Compound	Space group	Theory	Remark	E_mix (ref. W3MoTe8 and W3MoSe8, both Pm) [meV/atom]
W3MoTe2Se6	Pm, #6	MACE-MPA-0 (machine-learned potential)	doubtful: it includes the strain energy of another functional's geometry	-14.84